First-principles data

gaseous AgBr, name: silver monobromide by ωB97M-V//ωB97X-D3(BJ) (remark: includes a large, rough spin-orbit shift; may be wrong, to judge by measurements) -> ionisation energy (vertical) 9.28 eV
gaseous [Cu(iPr-amd)]2, name: (N,N'-diisopropylacetamidinato)copper dimer by B2GP-PLYP-D3(BJ)//ωB97X-D3(BJ) (remark: not checked against measurements; the double hybrid and the other functionals disagree) -> ionisation energy (vertical) 7.36 eV, adiabatic ionization potential 7.06 eV
gaseous Ag(CO), name: carbonylsilver by CCSD(T)//ωB97X-D3(BJ) (remark: not checked against measurements) -> ionisation energy (vertical) 7.03 eV, adiabatic ionization potential 6.49 eV, vertical electron affinity 1.13 eV, AEA (anion consists of loosely bound fragments) 1.33 eV, anion vertical detachment energy (anion consists of loosely bound fragments) 1.32 eV
gaseous Ge(SiH3)4, name: tetrakis(silyl)germane by PBE0-D3(BJ)//ωB97X-D3(BJ) -> ionisation energy (vertical) 9.37 eV
gaseous TaF2(OH), name: difluoro(hydroxo)tantalum by PBE0-D3(BJ)//ωB97X-D3(BJ) (remark: not checked against measurements) -> ionisation energy (vertical) 7.51 eV, adiabatic ionization potential 7.39 eV, adiabatic electron affinity (EA_a) 0.53 eV, anion VDE 1.03 eV
gaseous SnClBr2, name: dibromochlorotin by ωB97M-V//ωB97X-D3(BJ) (remark: not checked against measurements) -> ionisation energy (vertical) 9.27 eV, adiabatic ionization potential 8.38 eV, vertical electron affinity 3.29 eV, adiabatic electron affinity (EA_a) 4.04 eV, anion VDE 4.45 eV
gaseous IrH2, name: iridium dihydride by r2SCAN-D4//ωB97X-D3(BJ) (remark: not checked against measurements) -> ionisation energy (vertical) 8.84 eV, adiabatic ionization potential 8.80 eV, vertical electron affinity 0.90 eV
gaseous OsS3, name: osmium trisulfide by CCSD(T)//ωB97X-D3(BJ) (remark: not checked against measurements) -> ionisation energy (vertical) 9.63 eV, adiabatic ionization potential 9.36 eV, vertical electron affinity 2.34 eV, adiabatic electron affinity (EA_a) 2.56 eV, anion VDE 2.54 eV
gaseous RhH3, name: rhodium trihydride by ωB97M-V//ωB97X-D3(BJ) (remark: not checked against measurements) -> ionisation energy (vertical) 9.34 eV, adiabatic IP (cation undergoes rearrangement) 8.38 eV, vertical electron affinity 0.02 eV, adiabatic electron affinity (EA_a) 0.56 eV, anion VDE 2.86 eV
gaseous Rh(CO)4, name: tetracarbonylrhodium by PBE0-D3(BJ)//ωB97X-D3(BJ) (remark: not checked against measurements) -> ionisation energy (vertical) 7.56 eV, adiabatic ionization potential 6.70 eV, vertical electron affinity 2.02 eV, adiabatic electron affinity (EA_a) 2.70 eV, anion VDE 3.49 eV
gaseous WH2F4, name: tetrafluorodihydridotungsten by r2SCAN-D4//ωB97X-D3(BJ) (remark: not checked against measurements) -> ionisation energy (vertical) 11.48 eV, adiabatic IP (cation undergoes rearrangement) 8.83 eV, vertical electron affinity 1.79 eV, adiabatic electron affinity (EA_a) 2.28 eV, anion VDE 2.85 eV
gaseous TeH(SH), name: hydrido(sulfanyl)tellurium by CCSD(T)//ωB97X-D3(BJ) (remark: not checked against measurements) -> ionisation energy (vertical) 8.89 eV, adiabatic ionization potential 8.44 eV, vertical electron affinity 0.08 eV, adiabatic electron affinity (EA_a) 1.03 eV, anion VDE 1.81 eV
gaseous BMe2Et, name: ethyldimethylborane by B2GP-PLYP-D3(BJ)//ωB97X-D3(BJ) -> ionisation energy (vertical) 10.36 eV, adiabatic ionization potential 9.30 eV
gaseous MoCl5(SH), name: pentachloro(sulfanyl)molybdenum by PBE0-D3(BJ)//ωB97X-D3(BJ) (remark: not checked against measurements) -> ionisation energy (vertical) 10.02 eV, adiabatic IP (cation undergoes rearrangement) 7.77 eV, vertical electron affinity 4.09 eV, adiabatic electron affinity (EA_a) 4.53 eV, anion VDE 4.69 eV
gaseous GeHEt3, name: triethylgermane by ωB97M-V//ωB97X-D3(BJ) (remark: not checked against measurements) -> ionisation energy (vertical) 9.55 eV, adiabatic ionization potential 8.60 eV
gaseous SnH3(OMe), name: trihydrido(methoxo)tin by B2GP-PLYP-D3(BJ)//ωB97X-D3(BJ) (remark: not checked against measurements) -> ionisation energy (vertical) 9.91 eV, adiabatic ionization potential 9.23 eV
gaseous Mn(MeCp)(CO)2, name: dicarbonyl(methylcyclopentadienyl)manganese by B2GP-PLYP-D3(BJ)//ωB97X-D3(BJ) (remark: not checked against measurements; a ground state's spin is unsure; spin-contaminated) -> ionisation energy (vertical) 7.00 eV, vertical electron affinity 0.43 eV, adiabatic electron affinity (EA_a) 0.93 eV
gaseous SiH2(NHtBu)2, name: bis(tert-butylamino)silane (BTBAS) by ωB97M-V//ωB97X-D3(BJ) (remark: not checked against measurements) -> ionisation energy (vertical) 8.42 eV, adiabatic ionization potential 7.97 eV
gaseous IrCl(NH2), name: amidochloroiridium by r2SCAN-D4//ωB97X-D3(BJ) (remark: not checked against measurements; a ground state's spin is unsure) -> ionisation energy (vertical) 8.81 eV, adiabatic ionization potential 8.62 eV, vertical electron affinity 1.69 eV, adiabatic electron affinity (EA_a) 2.03 eV
gaseous GaBr, name: gallium monobromide by CCSD(T)//ωB97X-D3(BJ) -> ionisation energy (vertical) 9.66 eV
gaseous HfBr4, name: hafnium tetrabromide by r2SCAN-D4//ωB97X-D3(BJ) (remark: not checked against measurements) -> ionisation energy (vertical) 10.14 eV, adiabatic ionization potential 10.29 eV, vertical electron affinity 0.77 eV, adiabatic electron affinity (EA_a) 1.28 eV, anion VDE 2.18 eV
gaseous OsI4, name: osmium tetraiodide by r2SCAN-D4//ωB97X-D3(BJ) (remark: not checked against measurements) -> ionisation energy (vertical) 7.69 eV, adiabatic electron affinity (EA_a) 3.04 eV
gaseous La(SH)3, name: tris(sulfanyl)lanthanum by ωB97M-V//ωB97X-D3(BJ) (remark: not checked against measurements) -> ionisation energy (vertical) 9.54 eV, adiabatic ionization potential 8.41 eV, vertical electron affinity 1.01 eV, adiabatic electron affinity (EA_a) 1.21 eV, anion VDE 1.51 eV
gaseous ZnI, name: zinc monoiodide by ωB97M-V//ωB97X-D3(BJ) (remark: not checked against measurements) -> ionisation energy (vertical) 8.33 eV, adiabatic ionization potential 8.28 eV, adiabatic electron affinity (EA_a) 2.33 eV
gaseous Si(OH), name: hydroxosilicon by r2SCAN-D4//ωB97X-D3(BJ) (remark: not checked against measurements) -> ionisation energy (vertical) 7.19 eV, adiabatic ionization potential 6.81 eV, vertical electron affinity 0.49 eV, adiabatic electron affinity (EA_a) 0.58 eV, anion VDE 0.69 eV
gaseous PtF4, name: platinum tetrafluoride by r2SCAN-D4//ωB97X-D3(BJ) (remark: not checked against measurements) -> ionisation energy (vertical) 12.11 eV, adiabatic ionization potential 12.04 eV, vertical electron affinity 4.42 eV, adiabatic electron affinity (EA_a) 4.74 eV, anion VDE 4.82 eV
gaseous TaF5(PMe3), name: pentafluoro(trimethylphosphine)tantalum by ωB97M-V//ωB97X-D3(BJ) (remark: not checked against measurements) -> ionisation energy (vertical) 10.31 eV, adiabatic ionization energy (AIE) with the cation as a loose complex of fragments 8.75 eV, adiabatic electron affinity (EA_a) 0.64 eV, anion VDE 1.40 eV
gaseous TaMeCl, name: chloro(methyl)tantalum by CCSD(T)//ωB97X-D3(BJ) (remark: not checked against measurements; a ground state's spin is unsure) -> ionisation energy (vertical) 7.39 eV, adiabatic ionization potential 7.06 eV, vertical electron affinity 1.19 eV, adiabatic electron affinity (EA_a) 1.32 eV, anion VDE 1.44 eV
gaseous MoOCl(OtBu), name: (tert-butoxo)chlorooxomolybdenum by B2GP-PLYP-D3(BJ)//ωB97X-D3(BJ) (remark: not checked against measurements) -> ionisation energy (vertical) 8.05 eV, adiabatic ionization potential 7.62 eV, vertical electron affinity 1.28 eV, adiabatic electron affinity (EA_a) 1.46 eV, anion VDE 1.60 eV
gaseous Mo(NtBu)2Me, name: bis(tert-butylimido)(methyl)molybdenum by ωB97M-V//ωB97X-D3(BJ) (remark: not checked against measurements) -> ionisation energy (vertical) 6.94 eV, adiabatic ionization potential 6.57 eV, vertical electron affinity 0.90 eV
gaseous BH(NEt2), name: (diethylamido)hydridoboron by PBE0-D3(BJ)//ωB97X-D3(BJ) (remark: not checked against measurements) -> ionisation energy (vertical) 7.44 eV, adiabatic ionization potential 6.13 eV
gaseous InMe2(OtBu), name: (tert-butoxo)dimethylindium by B2GP-PLYP-D3(BJ)//ωB97X-D3(BJ) (remark: not checked against measurements) -> ionisation energy (vertical) 8.98 eV, adiabatic ionization potential 8.11 eV, adiabatic electron affinity (EA_a) 0.48 eV, anion VDE 1.32 eV